{"formula": "pristine MgO(100) after adsorption of 2.8 HBr/nm²", "case": "surface unit cell of 1.41 nm²", "xc": "r2SCAN+rVV10", "remark": "a rebuilt layer, which a real surface needn't reach; from a provisional projection", "mean ICOHP of the intact O–Mg back bonds before modification, for surface O bonded to 1 H of the added atoms [eV]": -1.45, "mean ICOHP per intact O–Mg back bond in the modified surface, surface O carrying 1 added H [eV]": -1.08}